With r²SCAN, we obtain for ordered Hg$_{0.5}$Cd$_{0.5}$F$_{3}$ in R$\bar{3}$ a volume of 15 Å³ per atom.
With r²SCAN, we obtain for Hf$_{2}$Co$_{12}$B$_{7}$ (hafnium cobalt boride) in P$\bar{6}$ a states at Fermi level with spin-orbit coupling of 0.44 per eV per atom and a cohesive energy with spin-orbit coupling of 5.59 eV/atom.
With r²SCAN, we obtain for YCo2Si4 in Pnma a formation energy of -0.5 eV per atom.
With r²SCAN, we obtain for Hf$_{2}$CAs in P6$_{3}$/mmc a bulk modulus of 181 GPa.
Calculations on CaMg$_{6}$Si$_{2}$ (calcium magnesium silicide) in P4/mmm with r²SCAN yield an interband ε2 (3 eV) of 9.7 and an interband ε2 (5 eV) of 3.2.
With HSE, we obtain for GeSbP in Pm a calculated least direct gap of 0.65 eV, a calculated band gap with spin-orbit coupling of 0.47 eV and a calculated least direct gap with spin-orbit coupling of 0.58 eV.
Calculations on the Ti-Nb-Zn compound Ti$_{6}$NbZn in P4/mmm with r²SCAN yield an electrons per atom (filled shells, Ti 3d) of 3.0, a band centre from the Fermi level (filled shells, Ti 3d) of -1.29 eV, an electrons per atom (filled shells, Nb 4d) of 4.5, a band centre from the Fermi level (filled shells, Nb 4d) of -1.78 eV, an electrons per atom (filled shells, Zn 3d) of 9.9 and a band centre from the Fermi level (filled shells, Zn 3d) of -7.02 eV.
With r²SCAN, we obtain for CsBe$_{2}$F$_{5}$ (cesium beryllium fluoride) in P4$_{1}$32 a gap slope with pressure of 179 meV/GPa, a calculated gap slope with log volume of -4.55 eV, a calculated least direct gap slope with log volume of -4.62 eV and a hydrostatic bulk modulus of 25.4 GPa.
With r²SCAN, we obtain for the Ba-Pd-Au-Zn compound Ba$_{2}$PdAu$_{3}$Zn$_{4}$ in P$\bar{4}$m2 a volume of 22 Å³ per atom.
With r²SCAN, we obtain for In2Ga8Al in P4/mmm a field gradient Vzz (In) of 0.76 ×10²¹ V/m², a field gradient's asymmetry (In) of 0.00, a quadrupole coupling size (In) of 14.3 MHz, a highest NQR line (In) of 2.38 MHz, a field gradient Vzz (Al) of -0.55 ×10²¹ V/m² and a field gradient's asymmetry (Al) of 0.00.
Calculations on Zr2Ni9Sn in P4/mmm with r²SCAN yield an interband ε2 (0.5 eV) of 14, an interband ε2 (0.75 eV) of 41, an interband ε2 (1 eV) of 51, an interband ε2 (1.25 eV) of 42, an interband ε2 (1.5 eV) of 55 and an interband ε2 (2 eV) of 33.
Calculations on GdY$_{3}$Fe$_{4}$O$_{12}$ (gadolinium yttrium iron oxide) in Pm with r²SCAN+U shifted to the HSE06 gap yield a refractive index at 589 nm (along b) of 2.24, a refractive index at 589 nm (along a) of 2.27 and a refractive index at 589 nm (along c) of 2.29.
With r²SCAN, we obtain for Sm$_{2}$Rh$_{3}$Ge (samarium rhodium germanide) in R$\bar{3}$m a resistivity times mean free path along worst axis of 17.9 ×10⁻¹⁶ Ω m².
Calculations on Cs$_{2}$HgCoCl$_{6}$ (cesium mercury cobalt chloride) in Fm$\bar{3}$m with r²SCAN+U+rVV10 shifted to the HSE06 gap yield a direct absorption at 589 nm of 0.015 per μm and an efficiency of an ideal solar cell 0.5 μm thick by direct absorption of 3.5 %.
With r²SCAN, we obtain for Na$_{2}$CN$_{2}$ in C2/m an elastic constant (C44) of 15.4 GPa, an elastic constant (C55) of 23.8 GPa, an elastic constant (C66) of 31.0 GPa, an elastic constant (C15) of -2.5 GPa, an elastic constant (C25) of -0.4 GPa and an elastic constant (C35) of 31.6 GPa.
Calculations on rhombohedral Tl₄Y₃UTe₈ in R3̄m, rhombohedral with r²SCAN+rVV10 yield a largest spin moment within a sphere of 2.79 μB.